r2SCAN+rVV10 run on 2H-WSe2, Re_W (remark: the spin is unsure) finished: unpaired-spin count for q = +1 = 0.0, unpaired-spin count for q = 0 = 1, unpaired-spin count for q = -1 = 0.0, on-site magnetic moment of Re in the 0 charge state, integrated over the PAW sphere = 0.52 μB
r²SCAN run on GeSi3 (P-4m2), Cu_Si, ordered alloy, Wyckoff 2g, site coordination 2 Si + 2 Ge, d_avg = 2.38 Å (remark: the spin is unsure) finished: unpaired-spin count for q = 0 = 1, unpaired-spin count for q = -1 = 0.0, unpaired-spin count for q = -2 = 1, on-site magnetic moment of Cu in the 0 charge state, integrated over the PAW sphere = 0.14 μB, on-site magnetic moment of Cu in the -2 charge state, integrated over the PAW sphere = 0.12 μB
r²SCAN run on HfZrO4 (P-1), Y on Zr's site, an ordered alloy finished: unpaired-spin count for q = +1 = 0.0, unpaired-spin count for q = 0 = 1, unpaired-spin count for q = -1 = 0.0
r²SCAN run on 4H-SiC (P63mc), interstitial Pt (remark: the spin is unsure; a lower state may be missing) finished: unpaired-spin count for q = +2 = 0.0, unpaired-spin count for q = +1 = 1, unpaired-spin count for q = 0 = 0.0, on-site magnetic moment of Pt in the +1 charge state, integrated over the PAW sphere = 0.13 μB
r²SCAN run on α-CaF2, P_Ca (remark: a lower state may be missing) finished: unpaired-spin count for q = -5 = 0.0
r²SCAN run on ScAl7N8 (Cm), H on N's site, an ordered alloy, on the 4b site with 3 Al + 1 Sc neighbours at a mean 1.91 Å finished: unpaired-spin count for q = +2 = 0.0, unpaired-spin count for q = +1 = 1, unpaired-spin count for q = 0 = 0.0, unpaired-spin count for q = -1 = 1, unpaired-spin count for q = -2 = 0.0, on-site magnetic moment of H in the +1 charge state, integrated over the PAW sphere = 0.01 μB
r²SCAN run on tetragonal PbTiO3 (P4mm), Cr_i (remark: a lower state may be missing) finished: unpaired-spin count for q = +5 = 1, unpaired-spin count for q = +4 = 2, unpaired-spin count for q = +3 = 3, unpaired-spin count for q = +2 = 4, unpaired-spin count for q = 0 = 2, on-site magnetic moment of Cr in the +5 charge state, integrated over the PAW sphere = 1.24 μB
r²SCAN run on HfSiO4 (I41/amd), Ta on Hf's site (remark: the spin is unsure) finished: unpaired-spin count for q = +1 = 0.0, unpaired-spin count for q = 0 = 1, unpaired-spin count for q = -1 = 2, on-site magnetic moment of Ta in the 0 charge state, integrated over the PAW sphere = 0.76 μB, on-site magnetic moment of Ta in the -1 charge state, integrated over the PAW sphere = 1.44 μB
r²SCAN run on ferroelectric LiTaO3 (R3c), Hf_Ta finished: unpaired-spin count for q = +3 = 0.0, unpaired-spin count for q = 0 = 1, unpaired-spin count for q = -1 = 0.0
r²SCAN run on β-Ga2O3 (C2/m), W_Ga, Wyckoff letter i, multiplicity 4, bonded to 6 O, mean bond length 2.00 Å (remark: the spin is unsure) finished: unpaired-spin count for q = +3 = 0.0, unpaired-spin count for q = +2 = 1, unpaired-spin count for q = +1 = 2, unpaired-spin count for q = 0 = 3, on-site magnetic moment of W in the +2 charge state, integrated over the PAW sphere = 0.87 μB, on-site magnetic moment of W in the +1 charge state, integrated over the PAW sphere = 1.72 μB
r²SCAN run on cassiterite (SnO2), Cu_Sn (remark: the spin is unsure) finished: unpaired-spin count for q = +1 = 0.0, unpaired-spin count for q = 0 = 1, unpaired-spin count for q = -1 = 2, on-site magnetic moment of Cu in the 0 charge state, integrated over the PAW sphere = 0.49 μB, on-site magnetic moment of Cu in the -1 charge state, integrated over the PAW sphere = 1.00 μB
r2SCAN+rVV10 run on GeAsSe (Pnna), P_Se finished: unpaired-spin count for q = +1 = 0.0, unpaired-spin count for q = 0 = 1, unpaired-spin count for q = -1 = 0.0, on-site magnetic moment of P in the 0 charge state, integrated over the PAW sphere = 0.31 μB
r²SCAN run on GaAl7N8 (Cm), Mo_Al, ordered alloy, Wyckoff position 4b, coordinated by 4 N at an average distance of 1.89 Å (remark: the spin is unsure) finished: unpaired-spin count for q = +3 = 0.0, unpaired-spin count for q = +2 = 1, unpaired-spin count for q = +1 = 2, unpaired-spin count for q = -2 = 5, on-site magnetic moment of Mo in the +2 charge state, integrated over the PAW sphere = 0.80 μB, on-site magnetic moment of Mo in the +1 charge state, integrated over the PAW sphere = 1.60 μB
r²SCAN run on alpha-Si3N4, Nb_Si, substitutional on Wyckoff letter c (multiplicity 6), nitrogen coordination number 4, mean neighbour distance 1.74 Å (remark: the spin is unsure) finished: unpaired-spin count for q = +1 = 0.0, unpaired-spin count for q = 0 = 1, unpaired-spin count for q = -1 = 2, unpaired-spin count for q = -3 = 0.0, on-site magnetic moment of Nb in the 0 charge state, integrated over the PAW sphere = 0.71 μB, on-site magnetic moment of Nb in the -1 charge state, integrated over the PAW sphere = 1.34 μB
r²SCAN run on baddeleyite-type HfO2, Be_Hf finished: unpaired-spin count for q = +2 = 0.0, unpaired-spin count for q = +1 = 1, unpaired-spin count for q = 0 = 0.0, unpaired-spin count for q = -1 = 1, unpaired-spin count for q = -2 = 0.0
r²SCAN run on monoclinic ZrO2 (P21/c), interstitial Pd (remark: the spin is unsure; a lower state may be missing) finished: unpaired-spin count for q = +4 = 0.0, unpaired-spin count for q = +3 = 1, unpaired-spin count for q = +2 = 0.0, unpaired-spin count for q = 0 = 0.0, on-site magnetic moment of Pd in the +3 charge state, integrated over the PAW sphere = 0.53 μB
r²SCAN run on c-BN, Y_B finished: unpaired-spin count for q = +1 = 1, unpaired-spin count for q = 0 = 0.0
r2SCAN+rVV10 run on 2H-MoS2 (P63/mmc), Pd on Mo's site (remark: the spin is unsure) finished: unpaired-spin count for q = +1 = 1, on-site magnetic moment of Pd in the +1 charge state, integrated over the PAW sphere = 0.05 μB
r²SCAN run on ZnInGaO4 (R3m), Mn_Ga finished: unpaired-spin count for q = +2 = 2, unpaired-spin count for q = +1 = 3, unpaired-spin count for q = 0 = 4, on-site magnetic moment of Mn in the +2 charge state, integrated over the PAW sphere = 2.12 μB, on-site magnetic moment of Mn in the +1 charge state, integrated over the PAW sphere = 2.82 μB, on-site magnetic moment of Mn in the 0 charge state, integrated over the PAW sphere = 3.66 μB
r²SCAN run on zincblende GeSi, H_Ge finished: unpaired-spin count for q = +1 = 0.0, unpaired-spin count for q = 0 = 1, unpaired-spin count for q = -1 = 0.0, unpaired-spin count for q = -2 = 1, on-site magnetic moment of H in the 0 charge state, integrated over the PAW sphere = 0.00 μB, on-site magnetic moment of H in the -2 charge state, integrated over the PAW sphere = 0.00 μB
r2SCAN+rVV10 run on cristobalite-like GeSe2 (I-42d), C_Se finished: unpaired-spin count for q = 0 = 0.0, unpaired-spin count for q = -1 = 1, unpaired-spin count for q = -2 = 0.0, on-site magnetic moment of C in the -1 charge state, integrated over the PAW sphere = 0.30 μB
r²SCAN run on wurtzite GaN, Zn_Ga finished: unpaired-spin count for q = 0 = 1, unpaired-spin count for q = -1 = 0.0
r²SCAN run on ceria (CeO2) (Fm-3m), interstitial Mg (remark: a lower state may be missing) finished: unpaired-spin count for q = +2 = 0.0, unpaired-spin count for q = +1 = 1
r2SCAN+rVV10 run on zinc-blende InP (F-43m), Mn on In's site finished: unpaired-spin count for q = 0 = 4, unpaired-spin count for q = -1 = 5, on-site magnetic moment of Mn in the 0 charge state, integrated over the PAW sphere = 4.03 μB, on-site magnetic moment of Mn in the -1 charge state, integrated over the PAW sphere = 4.18 μB